Relaxed structures from a DFT study of an As vacancy near the interface of Al2O3 on Ga-terminated GaAs(001)

They can include metastable forms and reference structures, such as a clean host or a free molecule. Learned potentials proposed many of the starting structures, and made any amorphous part.

A periodic cell (Al56As47Ga56H2O95, charge -4, net moment 1 μB), relaxed in r2SCAN:
256
Lattice="11.3358 0 0 0 11.3358 0 -0.0466 0.1965 31.2178" pbc="T T T"
Ga 8.636 8.731 0.123
O 1.73 4.055 0.232
Ga 8.186 2.752 0.284
Ga 5.818 5.495 0.346
Ga 2.558 8.803 0.254
Ga 0.137 11.243 0.337
Ga 5.257 0.477 0.51
Ga 2.856 2.902 1.012
As 9.859 4.272 1.379
As 1.263 7.115 1.479
As 7.086 7.263 1.488
As 4.106 10.044 1.707
As 9.892 10.037 1.739
As 1.357 1.302 1.936
As 6.973 1.445 1.877
As 4.38 4.431 1.969
Ga 8.487 5.706 2.911
Ga 11.203 2.903 3.017
Ga 5.609 8.579 3.011
Ga 2.724 5.855 3.071
Ga 11.318 8.513 3.055
Ga 8.46 0.026 3.214
Ga 5.712 2.949 3.348
Ga 2.802 11.322 3.32
As 1.342 4.319 4.441
As 9.867 7.101 4.446
As 4.196 7.21 4.505
As 7.008 9.932 4.533
As 4.216 1.49 4.631
As 9.854 1.512 4.555
As 7.155 4.411 4.582
As 1.335 9.898 4.603
Ga 11.293 5.72 5.916
Ga 5.622 5.782 5.935
Ga 8.457 8.507 5.93
Ga 5.638 0.049 6.008
Ga 11.263 0.052 5.96
Ga 2.743 2.937 5.963
Ga 8.479 2.916 6.006
Ga 2.799 8.551 6.009
As 4.204 4.352 7.339
As 1.349 1.474 7.364
As 7.046 1.491 7.391
As 9.898 4.324 7.381
As 1.371 7.123 7.371
As 7.034 7.148 7.389
As 9.861 9.95 7.35
As 4.208 9.978 7.402
Ga 2.777 0.065 8.807
Ga 5.598 2.919 8.79
Ga 11.278 2.888 8.807
Ga 8.459 5.717 8.809
Ga 2.817 5.755 8.814
Ga 5.63 8.574 8.842
Ga 11.301 8.562 8.801
Ga 8.448 11.364 8.794
As 9.856 1.45 10.2
As 4.194 1.49 10.184
As 1.38 4.314 10.165
As 7.019 4.317 10.215
As 9.873 7.151 10.188
As 1.393 9.966 10.23
As 7.047 9.991 10.228
As 4.205 7.175 10.252
Ga 8.394 2.832 11.631
Ga 2.754 2.887 11.595
Ga -0.017 5.745 11.583
Ga 5.541 11.36 11.647
Ga 11.293 11.39 11.639
Ga 5.7 5.823 11.694
Ga 8.412 8.487 11.656
Ga 2.869 8.65 11.767
As 4.161 4.325 12.941
As 9.896 4.274 12.917
As 9.886 9.939 13.003
As 6.976 1.43 13.073
As 1.354 1.504 13.051
As 1.372 7.109 13.05
As 6.939 7.318 13.167
As 4.401 9.92 13.19
Ga 8.454 5.75 14.181
Ga 5.477 2.917 14.412
Ga 8.364 11.206 14.445
Ga 2.894 11.412 14.351
Ga 11.244 2.945 14.451
Ga 2.808 5.666 14.487
Ga 11.308 8.558 14.478
As 6.983 4.417 15.587
As 4.268 7.217 15.569
As 9.815 1.438 15.772
As 9.807 7.027 15.779
As 1.6 9.917 15.771
As 4.041 1.611 15.969
As 1.319 4.307 15.952
Ga 7.418 10.175 16.435
Ga 0.186 0.135 16.92
Ga 8.123 2.809 16.89
Ga 5.633 5.882 17.023
Ga 5.659 0.291 17.229
Ga 0.098 6.01 17.262
Ga 2.869 8.11 17.265
Ga 8.373 8.145 17.432
Ga 2.322 2.69 17.54
O 6.82 1.809 17.94
O 6.696 7.245 17.909
O 1.073 7.584 17.881
H 4.986 4.907 18.131
O 1.216 1.246 18.162
O 11.048 10.449 18.41
O 8.588 3.666 18.455
O 4.187 8.343 18.662
O 4.522 11.118 18.701
O 9.73 7.953 18.847
Al 0.151 8.785 18.848
O 11.155 5.079 18.872
O 2.721 3.777 19.079
O 1.944 9.928 19.422
Al 7.425 2.459 19.509
Al 5.928 7.752 19.492
Al 0.968 11.394 19.546
Al 9.883 3.905 19.666
Al 3.643 9.649 19.753
Al 1.237 4.727 19.987
Al 5.159 0.558 20.085
Al 4.345 3.763 20.053
O 6.263 3.794 20.117
O 6.86 0.673 20.316
O 0.215 3.157 20.313
O 1.942 6.461 20.309
O 7.502 7.029 20.311
O 9 2.339 20.361
O 5.212 6.296 20.36
Al 9.066 7.709 20.495
O 6.085 9.315 20.5
O 4.343 2.049 20.653
Al 7.006 5.385 20.745
O 0.048 8.572 20.657
O 10.847 11.33 20.771
O 8.952 4.951 20.851
O 1.793 0.95 21.002
Al 3.584 6.614 20.996
O 8.8 9.381 21.079
O 3.706 8.413 21.191
Al 7.365 10.471 21.205
O 4.164 10.892 21.221
O 3.438 4.664 21.292
Al 9.688 1.166 21.355
Al 0.645 7.037 21.425
O 0.286 5.262 21.62
Al 10.451 9.814 21.568
Al 0.859 2.283 21.658
Al 3.345 1.099 21.797
O 9.925 7.147 22.062
O 8.548 0.254 22.235
Al 4.976 9.301 22.159
Al 9.939 5.285 22.346
O 6.748 5.283 22.527
O 10.741 1.878 22.619
O 2.137 2.833 22.782
O 6.453 10.349 22.846
O 3.565 6.511 22.932
Al 3.07 4.505 23.017
O 1.08 7.66 23.04
O 5.991 7.913 23.042
O 6.669 2.155 23.249
O 9.003 3.889 23.313
Al 5.403 6.221 23.337
O 10.772 9.722 23.314
O 3.971 0.895 23.454
Al 7.209 3.853 23.476
O 3.708 9.424 23.611
Al 7.63 0.379 23.74
O 4.683 4.34 23.689
Al 2.691 7.903 23.749
Al 10.657 7.621 23.797
Al 9.823 2.496 23.995
O 10.637 5.829 24
Al 7.084 8.925 24.057
O 1.489 0.741 24.24
Al 5.323 1.689 24.256
O 2.069 4.477 24.542
Al 0.377 10.724 24.455
Al 3.075 10.916 24.46
Al 1.546 2.626 24.575
O 8.223 10.223 24.563
O 8.778 7.836 24.661
O 8.748 1.425 24.829
O 11.162 3.112 24.942
O 5.306 6.311 25.098
O 1.745 9.774 25.06
O 6.397 0.537 25.189
O 6.851 4.254 25.154
Al 10.879 4.83 25.372
Al 5.046 4.476 25.46
O 2.35 7.226 25.46
O 11.023 8.192 25.548
Al 9.478 9.412 25.459
O 4.719 2.664 25.573
O 6.099 8.995 25.627
O 10.59 10.819 25.795
O 3.971 11.419 25.943
Al 2.262 5.498 25.993
Al 1.336 8.496 26.21
O 2.031 2.334 26.347
O 9.406 5.154 26.31
Al 5.866 7.37 26.346
Al 7.783 1.183 26.397
Al 5.638 10.568 26.371
Al 8.977 7.134 26.461
Al 3.697 1.749 26.609
Al 7.632 4.604 26.712
O 3.753 4.898 26.662
O 0.639 5.261 26.704
O 7.358 6.544 26.814
O 7.911 2.809 27.029
O 8.873 8.947 27.061
Al 10.534 11.125 27.523
O 6.687 0.191 27.589
O 4.627 7.266 27.596
Al 0.862 2.327 27.742
O 9.083 0.733 27.77
O 6.046 4.564 27.771
O 2.08 9.025 27.754
O 4.817 9.872 27.85
O 9.971 6.954 27.946
O 0.7 0.583 27.992
O 10.67 3.184 27.953
Al 10.416 5.209 28.059
O 4.33 1.692 28.23
Al 4.506 5.571 28.274
Al 9.015 2.67 28.408
Al 3.738 8.561 28.391
O 11.001 9.734 28.473
O 8.617 4.547 28.7
Al 9.64 8.588 28.722
Al 4.788 11.329 28.796
Al 1.402 10.363 28.916
O 1.857 2.867 29.088
O 3.031 5.417 29.131
Al 7.671 11.502 29.206
Al 6.948 4.865 29.281
O 2.988 11.315 29.294
Al 3.112 1.744 29.547
O 0.105 5.353 29.533
O 5.681 6.03 29.737
O 8.407 9.908 29.672
Al 1.707 4.596 29.789
O 8.278 1.873 29.855
O 3.517 8.516 30.068
O 5.991 11.478 30.075
H 10.802 0.953 30.405
O 9.731 7.785 30.387
O 1.158 10.121 30.692
O 6.91 4.212 30.905
O 3.935 1.983 31.056
Ga 10.798 6.3 31.088

A periodic cell (Al56As47Ga56H2O95, charge -3), relaxed in r2SCAN:
256
Lattice="11.3358 0 0 0 11.3358 0 -0.0466 0.1965 31.2178" pbc="T T T"
O 1.725 4.079 0.24
Ga 8.658 8.699 0.161
Ga 2.571 8.822 0.229
Ga 8.157 2.748 0.271
Ga 5.789 5.503 0.332
Ga 0.126 11.252 0.319
Ga 5.26 0.469 0.49
Ga 2.851 2.901 0.99
As 9.811 4.288 1.381
As 1.259 7.15 1.469
As 7.062 7.259 1.488
As 4.099 10.048 1.701
As 9.89 10.05 1.739
As 1.33 1.324 1.917
As 6.957 1.451 1.874
As 4.361 4.434 1.957
Ga 8.453 5.725 2.936
Ga 11.205 2.947 3.011
Ga 5.602 8.592 3.017
Ga 2.685 5.832 3.056
Ga 11.289 8.518 3.066
Ga 8.436 0.027 3.208
Ga 5.686 2.95 3.347
Ga 2.774 11.33 3.308
As 9.831 1.539 4.513
As 1.316 4.33 4.451
As 9.844 7.104 4.451
As 4.156 7.212 4.467
As 6.989 9.938 4.536
As 4.19 1.488 4.621
As 7.125 4.413 4.576
As 1.315 9.902 4.591
Ga 11.239 0.067 5.942
Ga 11.255 5.716 5.933
Ga 5.58 5.782 5.924
Ga 8.433 8.512 5.936
Ga 5.608 0.051 6.011
Ga 2.715 2.919 5.966
Ga 8.456 2.92 6.003
Ga 2.776 8.551 6.004
As 4.173 4.337 7.327
As 9.835 9.964 7.337
As 1.311 1.47 7.365
As 7.029 1.485 7.379
As 9.87 4.311 7.391
As 1.341 7.121 7.36
As 6.998 7.149 7.372
As 4.177 9.978 7.399
Ga 5.566 2.897 8.789
Ga 11.225 2.854 8.84
Ga 2.766 5.726 8.798
Ga 8.412 5.707 8.806
Ga 5.617 8.587 8.839
Ga 11.264 8.555 8.8
Ga 2.729 11.381 8.818
Ga 8.441 11.38 8.81
As 4.165 1.455 10.182
As 1.345 4.286 10.164
As 6.999 4.281 10.203
As 9.832 7.134 10.181
As 4.167 7.166 10.2
As 1.315 9.97 10.241
As 7.045 9.989 10.229
As 9.823 1.431 10.261
Ga 2.713 2.844 11.597
Ga 5.599 5.747 11.607
Ga 11.263 5.702 11.586
Ga 5.657 0.127 11.662
Ga 8.293 2.769 11.71
Ga 2.763 8.567 11.69
Ga 8.53 8.613 11.685
Ga 11.182 11.296 11.763
As 9.861 4.227 12.935
As 4.118 4.309 12.919
As 1.311 7.094 13.039
As 7.011 7.185 12.988
As 4.256 9.99 13.028
As 1.328 1.465 13.066
As 7.038 1.332 13.23
As 9.701 10.053 13.241
Ga 5.508 2.898 14.315
Ga 8.488 5.714 14.265
Ga 2.885 0.121 14.444
Ga 2.704 5.598 14.411
Ga 11.261 8.604 14.431
Ga 11.144 2.821 14.521
Ga 5.672 8.604 14.553
As 7.013 4.351 15.586
As 9.707 1.214 15.68
As 4.11 7.023 15.747
As 9.853 7.029 15.802
As 1.57 9.941 15.787
As 1.282 4.253 15.928
As 4.092 1.677 15.959
Ga 6.916 9.794 16.339
Ga 8.304 2.78 16.861
Ga 0.154 0.21 16.964
Ga 5.698 5.739 17.06
Ga 5.814 0.435 17.167
Ga 0.146 5.962 17.279
Ga 8.307 8.089 17.387
Ga 2.787 8.325 17.354
Ga 2.356 2.71 17.549
O 6.909 1.861 17.926
O 1.018 7.619 17.869
O 6.695 7.1 17.959
H 5.019 4.734 18.11
O 1.252 1.27 18.196
O 8.722 3.672 18.442
O 11.135 10.418 18.439
O 4.287 8.409 18.589
O 4.717 11.207 18.651
Al 11.29 8.71 18.806
O 11.264 5.086 18.919
O 9.615 7.921 18.876
O 2.797 3.865 18.998
O 2.188 10.034 19.367
Al 7.547 2.491 19.478
Al 5.873 7.656 19.504
Al 1.074 11.358 19.548
Al 10.024 3.896 19.666
Al 3.869 9.757 19.7
Al 5.256 0.73 20.028
Al 4.405 3.994 20.019
O 6.397 3.813 20.113
Al 1.392 4.744 20.068
O 5.018 6.142 20.248
O 6.954 0.722 20.306
O 1.915 6.575 20.277
O 9.1 2.363 20.369
O 0.319 3.184 20.368
O 7.417 6.966 20.397
Al 8.978 7.697 20.54
O 6.125 9.293 20.456
O 4.397 2.187 20.626
O 0.058 8.612 20.616
Al 7.223 5.268 20.791
O 10.907 11.337 20.785
O 9.058 4.952 20.862
O 1.864 0.942 21.036
Al 3.514 6.704 20.993
O 3.81 8.464 21.129
O 8.801 9.382 21.089
O 3.182 4.66 21.249
Al 7.379 10.492 21.174
O 4.321 10.985 21.165
Al 9.738 1.164 21.364
Al 0.63 7.081 21.408
Al 10.462 9.824 21.559
Al 3.445 1.138 21.74
Al 0.908 2.253 21.692
O 0.355 5.303 21.676
O 9.935 7.159 22.061
Al 5.03 9.323 22.145
O 8.588 0.256 22.239
Al 10.02 5.291 22.378
O 6.776 5.256 22.529
O 10.775 1.866 22.649
O 2.121 2.847 22.848
O 6.494 10.349 22.834
O 3.554 6.567 22.894
Al 2.98 4.53 23.005
O 1.08 7.702 23.029
O 6.022 7.909 23.02
O 6.69 2.151 23.249
O 9.037 3.893 23.329
Al 5.397 6.222 23.292
O 10.765 9.721 23.318
O 3.985 0.901 23.423
Al 7.247 3.838 23.488
O 4.631 4.39 23.612
O 3.73 9.45 23.572
Al 7.657 0.376 23.736
Al 10.673 7.649 23.801
Al 2.687 7.946 23.755
Al 9.849 2.492 24.011
O 10.648 5.856 24.035
Al 7.114 8.916 24.049
Al 5.333 1.676 24.238
O 1.498 0.742 24.28
Al 3.08 10.937 24.422
Al 0.383 10.723 24.452
Al 1.544 2.635 24.603
O 2.041 4.51 24.573
O 8.231 10.229 24.587
O 8.779 7.843 24.675
O 8.758 1.429 24.843
O 11.162 3.119 24.984
O 1.763 9.75 25.012
O 6.818 4.236 25.148
O 5.299 6.313 25.059
O 6.407 0.542 25.193
Al 5.002 4.488 25.382
Al 10.888 4.841 25.401
O 4.681 2.679 25.511
O 2.359 7.236 25.465
Al 9.484 9.412 25.479
O 11.028 8.198 25.564
O 6.103 8.989 25.607
O 10.61 10.81 25.812
O 3.978 11.425 25.919
Al 2.26 5.516 26.018
Al 1.345 8.507 26.2
O 9.399 5.15 26.335
Al 5.856 7.364 26.316
Al 5.638 10.56 26.343
Al 7.786 1.182 26.401
O 2.035 2.345 26.371
Al 8.969 7.132 26.479
Al 3.704 1.756 26.587
O 3.769 4.903 26.65
Al 7.605 4.598 26.697
O 0.637 5.278 26.748
O 7.344 6.535 26.799
O 7.924 2.81 27.043
O 8.885 8.945 27.086
Al 10.535 11.107 27.539
O 6.674 0.185 27.599
O 4.628 7.261 27.581
O 2.085 9.043 27.741
O 9.072 0.704 27.795
Al 0.865 2.323 27.758
O 6.068 4.555 27.801
O 4.823 9.868 27.828
O 0.698 0.578 28.007
O 10.678 3.182 27.989
O 9.941 6.943 27.985
Al 10.407 5.204 28.093
O 4.35 1.706 28.207
Al 4.527 5.564 28.261
Al 9.017 2.677 28.43
Al 3.744 8.565 28.372
O 11.006 9.726 28.508
O 8.645 4.537 28.764
Al 9.654 8.572 28.756
Al 4.837 11.342 28.753
Al 1.422 10.374 28.908
O 1.862 2.857 29.108
O 3.059 5.39 29.132
Al 7.694 11.472 29.205
Al 6.965 4.879 29.294
O 3.022 11.313 29.272
Al 3.137 1.738 29.525
O 0.112 5.371 29.573
O 5.701 6.059 29.734
O 8.418 9.854 29.702
Al 1.721 4.592 29.789
O 8.284 1.86 29.871
O 3.507 8.496 30.049
O 6.008 11.464 30.072
H 10.772 0.951 30.394
O 9.781 7.736 30.457
O 1.178 10.152 30.692
O 6.889 4.217 30.916
O 3.937 1.976 31.05
Ga 10.856 6.267 31.142

A periodic cell (Al56As47Ga56H2O95, charge -3), relaxed in r2SCAN:
256
Lattice="11.3358 0 0 0 11.3358 0 -0.0466 0.1965 31.2178" pbc="T T T"
O 1.714 4.067 0.243
Ga 8.666 8.701 0.158
Ga 2.578 8.826 0.233
Ga 8.165 2.752 0.267
Ga 5.8 5.507 0.323
Ga 0.136 11.257 0.315
Ga 5.269 0.476 0.495
Ga 2.858 2.906 0.993
As 9.82 4.295 1.376
As 1.266 7.155 1.465
As 7.071 7.266 1.481
As 4.106 10.058 1.701
As 9.898 10.059 1.732
As 1.339 1.328 1.918
As 6.968 1.462 1.873
As 4.371 4.445 1.948
Ga 8.468 5.738 2.929
Ga 11.221 2.963 3.003
Ga 2.701 5.848 3.048
Ga 5.616 8.606 3.009
Ga 11.301 8.532 3.058
Ga 8.452 0.041 3.202
Ga 5.7 2.967 3.339
Ga 2.788 11.344 3.309
As 1.335 4.347 4.443
As 9.86 7.12 4.444
As 9.847 1.557 4.504
As 4.173 7.229 4.458
As 7.007 9.953 4.528
As 4.207 1.506 4.614
As 7.14 4.43 4.568
As 1.327 9.916 4.586
Ga 11.258 0.091 5.93
Ga 11.283 5.745 5.923
Ga 5.601 5.806 5.913
Ga 8.45 8.528 5.928
Ga 5.629 0.07 6
Ga 2.743 2.948 5.957
Ga 8.476 2.94 5.992
Ga 2.796 8.572 5.993
As 1.341 1.494 7.347
As 4.196 4.373 7.32
As 9.855 9.986 7.321
As 7.044 1.512 7.368
As 9.891 4.341 7.371
As 1.371 7.145 7.356
As 7.017 7.168 7.367
As 4.204 9.994 7.386
Ga 2.769 0.079 8.797
Ga 5.597 2.941 8.776
Ga 11.271 2.903 8.804
Ga 8.443 5.733 8.796
Ga 2.812 5.773 8.809
Ga 5.621 8.59 8.836
Ga 11.3 8.595 8.782
Ga 8.443 11.387 8.785
As 4.19 1.508 10.161
As 9.851 1.465 10.192
As 1.376 4.329 10.151
As 7.014 4.333 10.204
As 4.2 7.189 10.242
As 9.867 7.173 10.155
As 1.386 9.984 10.218
As 7.043 10.008 10.211
Ga 8.389 2.847 11.628
Ga 2.752 2.902 11.587
Ga 11.311 5.766 11.568
Ga 8.413 8.503 11.644
Ga 5.537 11.379 11.635
Ga 11.288 11.405 11.637
Ga 5.694 5.835 11.691
Ga 2.859 8.661 11.76
As 4.159 4.335 12.935
As 9.895 4.29 12.904
As 1.353 1.517 13.04
As 1.367 7.12 13.04
As 9.884 9.949 12.995
As 6.972 1.442 13.065
As 6.941 7.33 13.151
As 4.393 9.934 13.17
Ga 8.453 5.761 14.179
Ga 2.888 11.419 14.347
Ga 5.475 2.928 14.412
Ga 11.244 2.96 14.446
Ga 8.361 11.216 14.443
Ga 2.806 5.678 14.486
Ga 11.304 8.567 14.477
As 6.983 4.428 15.583
As 4.269 7.237 15.554
As 9.815 1.45 15.764
As 9.808 7.034 15.777
As 1.596 9.924 15.767
As 4.04 1.614 15.962
As 1.32 4.315 15.95
Ga 7.419 10.179 16.437
Ga 0.182 0.14 16.921
Ga 8.12 2.815 16.89
Ga 5.635 5.904 17.013
Ga 5.655 0.289 17.229
Ga 0.097 6.013 17.269
Ga 2.87 8.106 17.266
Ga 8.381 8.154 17.438
Ga 2.322 2.689 17.537
O 6.821 1.806 17.937
O 6.698 7.262 17.906
O 1.075 7.588 17.88
H 4.988 4.935 18.117
O 1.217 1.246 18.161
O 11.046 10.453 18.41
O 8.588 3.661 18.458
O 4.18 8.334 18.667
O 4.519 11.112 18.7
O 9.734 7.955 18.85
O 11.157 5.074 18.875
Al 0.161 8.79 18.856
O 2.728 3.769 19.075
O 1.934 9.921 19.425
Al 7.426 2.453 19.508
Al 5.933 7.745 19.497
Al 0.964 11.394 19.547
Al 9.884 3.899 19.669
Al 3.635 9.639 19.757
Al 1.24 4.721 19.991
Al 5.161 0.546 20.086
Al 4.342 3.748 20.061
O 6.259 3.786 20.115
O 6.863 0.663 20.318
O 0.217 3.151 20.317
O 1.938 6.457 20.31
O 7.508 7.017 20.308
O 9 2.33 20.363
O 5.214 6.291 20.371
Al 9.071 7.701 20.499
O 6.085 9.305 20.507
O 4.345 2.037 20.66
Al 7.009 5.375 20.745
O 0.043 8.564 20.666
O 10.847 11.322 20.78
O 8.955 4.939 20.858
O 1.792 0.945 21.005
Al 3.58 6.607 20.993
O 8.798 9.37 21.091
O 3.7 8.405 21.196
Al 7.366 10.463 21.209
O 4.164 10.88 21.222
O 3.425 4.655 21.29
Al 9.688 1.159 21.359
Al 0.643 7.029 21.431
O 0.29 5.253 21.631
Al 10.449 9.807 21.58
Al 0.858 2.278 21.662
Al 3.345 1.083 21.796
O 9.924 7.135 22.074
O 8.551 0.245 22.243
Al 4.976 9.292 22.16
Al 9.941 5.274 22.354
O 6.749 5.269 22.528
O 10.74 1.871 22.626
O 2.13 2.827 22.792
O 3.563 6.499 22.933
O 6.455 10.341 22.854
Al 3.06 4.497 23.015
O 1.077 7.651 23.049
O 5.992 7.902 23.043
O 6.674 2.138 23.253
O 9.004 3.879 23.324
Al 5.403 6.211 23.328
O 10.767 9.71 23.33
O 3.967 0.88 23.457
Al 7.211 3.838 23.472
O 3.708 9.413 23.618
Al 7.632 0.369 23.746
O 4.676 4.325 23.678
Al 2.693 7.892 23.748
Al 10.658 7.608 23.806
Al 9.825 2.486 24.005
O 10.635 5.817 24.017
Al 7.087 8.914 24.055
O 1.487 0.733 24.252
Al 5.321 1.677 24.252
Al 0.374 10.716 24.464
Al 3.072 10.904 24.462
Al 1.543 2.616 24.582
O 2.066 4.467 24.553
O 8.221 10.214 24.579
O 8.778 7.826 24.679
O 8.749 1.415 24.844
O 11.16 3.1 24.963
O 5.309 6.292 25.092
O 1.741 9.765 25.065
O 6.397 0.53 25.202
O 6.846 4.229 25.154
Al 5.036 4.462 25.443
Al 10.883 4.819 25.389
O 2.355 7.215 25.465
Al 9.477 9.399 25.47
O 4.713 2.652 25.566
O 11.022 8.171 25.568
O 6.102 8.979 25.626
O 10.59 10.804 25.812
O 3.971 11.404 25.949
Al 2.264 5.488 25.998
Al 1.341 8.484 26.209
O 9.41 5.14 26.337
Al 5.867 7.354 26.339
Al 7.779 1.174 26.404
O 2.032 2.323 26.359
Al 5.637 10.55 26.36
Al 8.982 7.126 26.479
Al 3.7 1.737 26.606
Al 7.627 4.59 26.7
O 3.758 4.886 26.666
O 0.644 5.251 26.729
O 7.359 6.529 26.819
O 7.925 2.799 27.048
O 8.889 8.938 27.086
Al 10.531 11.096 27.538
O 6.676 0.177 27.606
O 4.626 7.251 27.59
Al 0.866 2.31 27.75
O 9.073 0.698 27.802
O 6.061 4.549 27.784
O 2.085 9.017 27.756
O 4.829 9.855 27.848
O 0.698 0.566 28.002
O 10.68 3.172 27.984
O 9.955 6.935 27.984
Al 10.413 5.193 28.084
O 4.348 1.693 28.225
Al 4.518 5.556 28.266
Al 9.022 2.663 28.429
Al 3.746 8.553 28.385
O 11.007 9.717 28.508
O 8.643 4.529 28.75
Al 9.657 8.562 28.753
Al 4.832 11.331 28.77
Al 1.419 10.361 28.907
O 1.86 2.847 29.104
O 3.068 5.377 29.16
Al 7.696 11.468 29.208
Al 6.964 4.873 29.28
O 3.017 11.302 29.283
Al 3.13 1.727 29.536
O 0.115 5.362 29.567
O 5.708 6.055 29.725
O 8.422 9.85 29.702
Al 1.72 4.578 29.792
O 8.29 1.856 29.875
O 3.523 8.488 30.065
O 6.013 11.461 30.08
H 10.789 0.959 30.388
O 9.786 7.733 30.455
O 1.177 10.144 30.693
O 6.897 4.218 30.907
O 3.938 1.975 31.055
Ga 10.863 6.267 31.134
